4H-silicon carbide, point defect S$_{C}$, 4H polytype, charge +1, spin 1/2, on the hexagonal site of C, about Cs symmetry, nucleus: C with 4 Si at 1.84 to 1.89 Å, 1.84 Å from the atom with the most spin
functional: HSE06
smallest-magnitude principal value of the ¹³C hyperfine tensor: 35.1 MHz
intermediate-magnitude principal value of the ¹³C hyperfine tensor: 35.5 MHz
¹³C hyperfine principal value A$_{zz}$ (largest in magnitude): 37.7 MHz
core-polarization correction to the ¹³C Fermi-contact hyperfine coupling: 1.03 MHz